SnAuSb (space group P3m1) by r2SCAN -> near-Fermi-level density of states (DOS, window half-width ≈ 0.2 eV) 0.428 states/eV per atom, average electron speed at the Fermi level 11.49 10⁵ m/s, modulus of rigidity (Hill average) 18.58 GPa, VRH-averaged elastic modulus E 50.67 GPa, elastic stiffness c11 79.46 GPa, elastic stiffness c12 44.76 GPa
Ni3LuSi2 (space group P6/mmm) by MGGAC -> near-Fermi-level density of states (DOS, window half-width ≈ 0.2 eV) 0.617 states/eV per atom
TaMoCo (space group P3m1) by r2SCAN -> near-Fermi-level density of states (DOS, window half-width ≈ 0.2 eV) 0.838 states/eV per atom, average electron speed at the Fermi level 3.526 10⁵ m/s, spin polarization P close to the Fermi level -16.47 %, highest spin magnetic moment among all atomic sites 1.658 μB
Zr4AsSe5 (space group C2/m), +2.4% (001) biaxial strain, out-of-plane dimension fixed by HSE06 -> near-Fermi-level density of states (DOS, window half-width ≈ 0.2 eV) 0.324 states/eV per atom, strain-induced change in total energy 14.39 meV/atom, mean in-plane stress σ_∥ (positive = tensile) 3.853 GPa
MnS2 (space group P-3m1), +2.4% isotropic strain within the (0001) plane by LDA -> near-Fermi-level density of states (DOS, window half-width ≈ 0.2 eV) 0.703 states/eV per atom, average electron speed at the Fermi level 2.833 10⁵ m/s, spin polarization P close to the Fermi level -48.35 %, highest spin magnetic moment among all atomic sites 2.402 μB, MAE (positive for easy axis) -0.069 meV/atom, magnetocrystalline anisotropy energy density (positive for an easy axis) -0.723 MJ/m³; vs experiment: unstrained MnS2 (pyrite, Pa-3): ordered moment = 5 μB (for Mn)
TaTi2C (space group P63/mmc), 5 GPa by r2SCAN -> near-Fermi-level density of states (DOS, window half-width ≈ 0.2 eV) 0.832 states/eV per atom
CaPtInSn (space group Cmc21), at 2 GPa by LDA -> near-Fermi-level density of states (DOS, window half-width ≈ 0.2 eV) 0.346 states/eV per atom
Y2Ru3Ag (space group R-3m) by r2SCAN -> near-Fermi-level density of states (DOS, window half-width ≈ 0.2 eV) 1.045 states/eV per atom
Ca8Co (space group Fm-3m), -1.5% uniaxial strain along [110] by PBEsol (remark: doubtful) -> near-Fermi-level density of states (DOS, window half-width ≈ 0.2 eV) 0.781 states/eV per atom
CuAl2-type Mo2B, -0.5% isotropic strain within the (001) plane by LDA -> near-Fermi-level density of states (DOS, window half-width ≈ 0.2 eV) 0.702 states/eV per atom
Pd3V (space group P63/mmc), +0.75% isotropic strain within the (0001) plane by HSE06 -> near-Fermi-level density of states (DOS, window half-width ≈ 0.2 eV) 0.510 states/eV per atom, spin polarization P close to the Fermi level 52.49 %, highest spin magnetic moment among all atomic sites 2.060 μB
PtPdGe2 (space group Pmn21), +0.75% biaxial strain in the (001) plane by HLE17 -> near-Fermi-level density of states (DOS, window half-width ≈ 0.2 eV) 0.283 states/eV per atom
Pt5Pd (space group C2/m), -0.75% axial strain in the [010] direction by r2SCAN -> near-Fermi-level density of states (DOS, window half-width ≈ 0.2 eV) 1.715 states/eV per atom, strain-induced change in total energy 0.489 meV/atom, applied uniaxial stress (σ > 0 for tension) -1.585 GPa
In2Al3N4Sb (space group Imm2) by r2SCAN -> near-Fermi-level density of states (DOS, window half-width ≈ 0.2 eV) 0.131 states/eV per atom, modulus of rigidity (Hill average) 61.40 GPa, VRH-averaged elastic modulus E 159.2 GPa, ν_VRH 0.296, longitudinal sound velocity v_l (polycrystalline) 6.264 km s⁻¹, polycrystalline shear wave velocity 3.369 km s⁻¹
SnAuMn2S4 (space group I-42m) by v2-sregTM -> near-Fermi-level density of states (DOS, window half-width ≈ 0.2 eV) 0.576 states/eV per atom, highest spin magnetic moment among all atomic sites 3.872 μB
Au7Al3 (space group C2/m) by MS-B86bl -> near-Fermi-level density of states (DOS, window half-width ≈ 0.2 eV) 0.247 states/eV per atom
Ti2PBi (space group P63/mmc) by r2SCAN -> near-Fermi-level density of states (DOS, window half-width ≈ 0.2 eV) 0.384 states/eV per atom
orthorhombic Cu3Ge, -1% axial strain in the [100] direction by r2SCAN -> near-Fermi-level density of states (DOS, window half-width ≈ 0.2 eV) 0.264 states/eV per atom, strain-induced change in total energy 0.706 meV/atom, applied uniaxial stress (σ > 0 for tension) -1.634 GPa
CuAu7 (space group I4/mmm) by rev-vdW-DF2 (remark: doubtful) -> near-Fermi-level density of states (DOS, window half-width ≈ 0.2 eV) 0.258 states/eV per atom
Sn2NiAg5 (space group R3m) by OFR2 -> near-Fermi-level density of states (DOS, window half-width ≈ 0.2 eV) 0.364 states/eV per atom
ZnMg5 (space group Amm2) by LDA -> near-Fermi-level density of states (DOS, window half-width ≈ 0.2 eV) 0.359 states/eV per atom
AgCoVNb5 (space group Pmm2) by HSE06 -> near-Fermi-level density of states (DOS, window half-width ≈ 0.2 eV) 0.712 states/eV per atom
Pt5MgP (space group P4/mmm) by optB86b-vdW -> near-Fermi-level density of states (DOS, window half-width ≈ 0.2 eV) 0.433 states/eV per atom
hcp Sn by r2SCAN+SOC -> near-Fermi-level density of states (DOS, window half-width ≈ 0.2 eV) 0.479 states/eV per atom, average electron speed at the Fermi level 13.16 10⁵ m/s
YSe (space group F-43m) by r2SCAN -> near-Fermi-level density of states (DOS, window half-width ≈ 0.2 eV) 0.537 states/eV per atom, average electron speed at the Fermi level 5.646 10⁵ m/s, modulus of rigidity (Hill average) 8.91 GPa, VRH-averaged elastic modulus E 25.37 GPa, ΔE relative to the B1 phase 414.2 meV/atom, ν_VRH 0.423
NiAuSn8 (space group C222), -2% biaxial strain in the (001) plane by r2SCAN -> near-Fermi-level density of states (DOS, window half-width ≈ 0.2 eV) 0.367 states/eV per atom, mean in-plane stress σ_∥ (positive = tensile) -3.148 GPa
ordered Mg1.5Zn0.5Au (space group Cmmm) by TPSS (remark: doubtful: the k-mesh, or the interpolation on it, may be too coarse) -> near-Fermi-level density of states (DOS, window half-width ≈ 0.2 eV) 0.267 states/eV per atom
NiPt6FeMn (space group Fmm2) by HSE06 -> near-Fermi-level density of states (DOS, window half-width ≈ 0.2 eV) 0.313 states/eV per atom, spin polarization P close to the Fermi level -11.79 %, highest spin magnetic moment among all atomic sites 4.159 μB
ZrHf2Se4Te2 (space group P-3m1), +1.5% (0001) biaxial strain, out-of-plane dimension fixed by SCAN+rVV10 -> near-Fermi-level density of states (DOS, window half-width ≈ 0.2 eV) 0.100 states/eV per atom, strain-induced change in total energy 3.584 meV/atom, mean in-plane stress σ_∥ (positive = tensile) 1.524 GPa
AuAgPd2In (space group R3m) by WC -> near-Fermi-level density of states (DOS, window half-width ≈ 0.2 eV) 0.435 states/eV per atom
TaMo8 (space group I4/mmm), +1% biaxial strain in the (100) plane by PBEsol -> near-Fermi-level density of states (DOS, window half-width ≈ 0.2 eV) 0.565 states/eV per atom, strain-induced change in total energy 4.714 meV/atom, mean in-plane stress σ_∥ (positive = tensile) 5.038 GPa
GaZn3Ni4Ba2 (space group P-4m2) by PBEsol -> near-Fermi-level density of states (DOS, window half-width ≈ 0.2 eV) 0.593 states/eV per atom